r²SCAN gives a dilute W solute in Al₂₄WTi₇ [P4/mmm] a solution energy E_sol of the solute of -1.03 eV, an enthalpy of solution of the dopant at saturation of -0.24 eV and a ΔV per solute atom of -4.8 Å^3.
r²SCAN gives Sr2Mg12Pt7 [P-6] a ΔEf of -0.76 eV atom⁻¹.
r²SCAN gives Hf4CN [Imma] a ΔEf of -1.05 eV atom⁻¹.
the study of adsorption in HSE06 (starting from r2SCAN's structures) gives the Ni₄ZnO₅(312̄) surface [C2/m] an E_ads(H) from HSE06 of 1.01 eV.
r²SCAN gives Ag₃MgSc₄ [Pmmm] a surface energy of the most stable facet and termination of 0.83 J/m² and a Φ (lowest-energy face, lowest-energy termination) of 3.78 eV.
r²SCAN gives Ga₅CoLi [P4/mbm] a shear modulus G of 50 GPa and a Young's modulus of elasticity of 126 GPa.
r²SCAN predicts that the Ti₃O₂(101̄4) surface [R3̄c] has a work function Φ of 2.98 eV.
r²SCAN predicts that CdTi₄C₃ [P6₃/mmc] has a shear modulus G of 105 GPa and a Young's modulus of elasticity of 260 GPa.